Simulation summary

At the MS0 level, Tl₂MgCl₄(001) (#12) (15.1 Å film) (remark: doubtful: it includes the strain energy of another functional's geometry) shows a γ_surf of 0.1 J m-2.

At the r2SCAN+SOC level, PtRu(101̄1) (#166) (9.3 Å film) (remark: doubtful: it includes the strain energy of another functional's geometry) shows a γ_surf of 2.4 J m-2.

At the DFT-r2SCAN level, the (10-10) surface of ZrCoGa (P-62m) (19.8 Å film) shows a γ_surf of 2.0 J m-2.

According to MACE-MPA-0 (machine-learned potential), the (100) surface of ZrAu2 (I4/mmm) (5.3 Å film) has a γ_surf of 1.5 J m-2.